Calculations on the point defect S_N (site 3 of 3) in BaN₈Si₆ [Imm2] (substitution level 1/16) with PBE+D3 (remark: doubtful) yield a total spin magnetic moment of the cell of 0.111 μ_B and a largest atomic spin magnetic moment of 0.098 μ_B.
With r2SCAN meta-GGA, we obtain for the point defect Bi_Te (next to 1 Cd and 3 Hg) in CdHg₂Te₃ [P3m1] (substitution level 1/12) (remark: doubtful: the moment doesn't fit the electron count, so bands are partly filled on this k-mesh) a total spin magnetic moment of the cell of 0.555 μ_B and a largest atomic spin magnetic moment of 0.118 μ_B.
Calculations on the point defect Sb_Te (site 1 of 3) in ordered CdSe₀.₄Te₀.₆ [Cm] (substitution level 1/9) with DFT (PBE) (remark: doubtful: the moment doesn't fit the electron count, so bands are partly filled on this k-mesh) yield a total spin magnetic moment of the cell of 0.556 μ_B and a largest atomic spin magnetic moment of 0.086 μ_B.
With DFT-LDA, we obtain for the point defect Se_Cl in CdCl2-type anhydrous magnesium chloride (+2% equibiaxial strain parallel to (0001), Se doping level 12.5%) a total spin magnetic moment of the cell of 1 μ_B and a largest atomic spin magnetic moment of 0.529 μ_B.
Calculations on the neutral point defect V_S in MoSTe [P3̄m1] (-0.8% biaxial strain in the (0001) plane of the ordered structure, 24-atom supercell) with optB86b-vdW (remark: doubtful) yield a total spin magnetic moment of the cell of 0.126 μ_B and a largest atomic spin magnetic moment of 0.035 μ_B.
Calculations on the point defect P_S (next to 1 Zn) in ordered Y₂Mg₀.₅Zn₀.₅S₄ [F4̄3m] (P doping level: 6.25%) with WC yield a total spin magnetic moment of the cell of 1 μ_B and a largest atomic spin magnetic moment of 0.242 μ_B.
With DFT (PBEsol), we obtain for the point defect Al_Pb in galena (lead monosulfide) [Fm3̄m] (substitution level 1/16) (remark: doubtful: the moment doesn't fit the electron count, so bands are partly filled on this k-mesh) a total spin magnetic moment of the cell of 0.624 μ_B and a largest atomic spin magnetic moment of 0.131 μ_B.
With PW91, we obtain for the neutral point defect V_Cs (site 2 of 2) in ordered CsMgBr₁.₅I₁.₅ [P6̄m2] (30-atom supercell) (remark: doubtful: the moment doesn't fit the electron count, so bands are partly filled on this k-mesh) a total spin magnetic moment of the cell of 0.580 μ_B and a largest atomic spin magnetic moment of 0.035 μ_B.
With r2SCAN meta-GGA, we obtain for a neutral Mg vacancy (site 3 of 3) in Mg5ZnO6 [C2/m] (24-atom cell) a total spin magnetic moment of the cell of 2 μ_B and a largest atomic spin magnetic moment of 0.254 μ_B.
Calculations on the neutral point defect V_Na in F₃LiNa₂ [P3̄m1] (24-atom supercell) with DFT-LDA yield a total spin magnetic moment of the cell of 1 μ_B and a largest atomic spin magnetic moment of 0.096 μ_B.
With DFT (PBEsol), we obtain for the neutral point defect V_Co in a sheet of Br₂CoCrS₂ (36-atom supercell) (remark: doubtful) a total spin magnetic moment of the cell of 13.83 μ_B.
With r2SCAN meta-GGA, we obtain for the point defect N_O (next to 1 Ta) in AlO₈Sr₄Ta [C2/m] (N doping level: 12.5%) a total spin magnetic moment of the cell of 1 μ_B and a largest atomic spin magnetic moment of 0.627 μ_B.
With DFT (PBE), we obtain for the point defect Ga_Ge in scheelite zirconium orthogermanate (substitution level 1/4) a total spin magnetic moment of the cell of 1 μ_B and a largest atomic spin magnetic moment of 0.070 μ_B.
Calculations on the neutral point defect V_N (site 1 of 8) in ordered Si₀.₅Ge₂.₅N₄ [Pm] (28-atom supercell) with PBE+D3(BJ) (remark: doubtful) yield a total spin magnetic moment of the cell of 0.997 μ_B.
With DFT (PBE), we obtain for a neutral W vacancy in WO3 [P4/mmm] (under -1% of biaxial strain in the (001) plane, 32-atom cell) (remark: doubtful: the moment doesn't fit the electron count, so bands are partly filled on this k-mesh) a total spin magnetic moment of the cell of 5.809 μ_B and a largest atomic spin magnetic moment of 1.141 μ_B.
With DFT (PBEsol), we obtain for a neutral Mn-on-In antisite in In2Mn2O7 [Fd-3m] (44-atom cell) a total spin magnetic moment of the cell of 28 μ_B and a largest atomic spin magnetic moment of 3.868 μ_B.
Calculations on S substituting for P in B6P [R-3m] (1 in 4) with DFT (PBEsol) (remark: doubtful: the moment doesn't fit the electron count, so bands are partly filled on this k-mesh) yield a total spin magnetic moment of the cell of 0.771 μ_B and a largest atomic spin magnetic moment of 0.238 μ_B.
With PBE+D3(BJ), we obtain for a neutral Ga vacancy (site 4 of 7) in InGa7Se8 [P1] (32-atom cell) (remark: doubtful) a total spin magnetic moment of the cell of 0.333 μ_B and a largest atomic spin magnetic moment of 0.066 μ_B.
Calculations on the neutral point defect Hᵢ in C₂SiTi [P6₃mc] (32-atom supercell) with DFT (PBEsol) (remark: doubtful) yield a total spin magnetic moment of the cell of 0.009 μ_B and a largest atomic spin magnetic moment of 0.001 μ_B.
With WC, we obtain for the point defect Nb_Ti in cubic strontium titanium trioxide (substitution level 1/8) (remark: doubtful) a total spin magnetic moment of the cell of 0.003 μ_B and a largest atomic spin magnetic moment of 0.001 μ_B.
Calculations on a neutral O interstitial in rhombohedral BiFeO3 [R3c] (30-atom cell) with DFT-LDA yield a total spin magnetic moment of the cell of 0.000 μ_B and a largest atomic spin magnetic moment of 3.845 μ_B.
Calculations on the point defect Cl_Se in a sheet of MoSSe (Cl doping level: 12.5%) with DFT (PBEsol) (remark: doubtful) yield a total spin magnetic moment of the cell of 0.333 μ_B and a largest atomic spin magnetic moment of 0.076 μ_B.
With DFT-LDA, we obtain for the point defect Sb_Bi in manganese bismuthide [P6₃/mmc] (Sb doping level: 25%) a total spin magnetic moment of the cell of 11.04 μ_B and a largest atomic spin magnetic moment of 2.861 μ_B.
With HSE06 hybrid DFT, we obtain for the neutral point defect V_N in wurtzite gallium mononitride [P6₃mc] (+2% biaxial strain in the (0001) plane, 36-atom supercell) (remark: doubtful) a total spin magnetic moment of the cell of 0.250 μ_B and a largest atomic spin magnetic moment of 0.010 μ_B.
With DFT-LDA, we obtain for the point defect Zn_Li in lithium fluoride [I4/mmm] (+0.5% (001) epitaxial strain, dopant fraction 1/16) a total spin magnetic moment of the cell of 0.971 μ_B and a largest atomic spin magnetic moment of 0.380 μ_B.
Calculations on Al substituting for Ge in Ge3Si3N8 [R3] (1 in 6) with PBE+D3 (remark: doubtful) yield a total spin magnetic moment of the cell of 0.000 μ_B and a largest atomic spin magnetic moment of 0.000 μ_B.
With LDA (VWN), we obtain for V substituting for Ti in 1T-TiS2 [P-3m1] (under +1% of biaxial strain in the (0001) plane, 1 in 9) (remark: doubtful: the moment doesn't fit the electron count, so bands are partly filled on this k-mesh) a total spin magnetic moment of the cell of 0.746 μ_B and a largest atomic spin magnetic moment of 0.590 μ_B.
With DFT (PBEsol), we obtain for the point defect N_C (2-fold site) in rhombohedral tetraboron carbide (substitution level 1/12) a total spin magnetic moment of the cell of 1 μ_B and a largest atomic spin magnetic moment of 0.303 μ_B.
Calculations on the point defect Se_As (site 4 of 4) in ordered In₀.₄Al₀.₆As₀.₈Sb₀.₂ [Cm] (substitution level 1/12) with vdW-DF-cx (remark: doubtful) yield a total spin magnetic moment of the cell of 0.101 μ_B and a largest atomic spin magnetic moment of 0.020 μ_B.
Calculations on the point defect Cl_O (site 3 of 4) in LuO₇ScSi₂ [C2] (substitution level 1/21) with DFT (PBE) yield a total spin magnetic moment of the cell of 1 μ_B and a largest atomic spin magnetic moment of 0.299 μ_B.
With DFT (PBE), we obtain for the neutral point defect Al_S (next to 1 Al and 3 Ga) in AlGaS₃ [P1̄] (30-atom supercell) (remark: doubtful) a total spin magnetic moment of the cell of 0.333 μ_B and a largest atomic spin magnetic moment of 0.056 μ_B.
Calculations on the point defect Ag_Pb (site 2 of 2) in ordered PbHf₀.₅Ti₀.₅O₃ [R3m] (Ag doping level: 25%) with DFT (PBEsol) yield a total spin magnetic moment of the cell of 0.997 μ_B and a largest atomic spin magnetic moment of 0.323 μ_B.